* cubic SnTaHf6 (space group Pm-3), 119Sn Mössbauer parameters: r²SCAN isomer shift against CaSnO3 or SnO2 (Sn) 1.53 mm/s, quadrupole splitting (Sn) 0.00 mm/s
* monoclinic RuAg2O4 (space group C2/m): HSE calculated band gap 0.44 eV
* TaMn2Pt3 (space group P4/mmm): r²SCAN mean Bader basin volume (Ta) 13.1 Å³, mean Bader basin volume (Mn) 10.5 Å³, mean Bader basin volume (Pt) 19.1 Å³
* orthorhombic Tb(HSeO3)(SeO3)·2H2O (space group P2_12_12_1): HSE (remark: 4f levels left out) calculated band gap 6.15 eV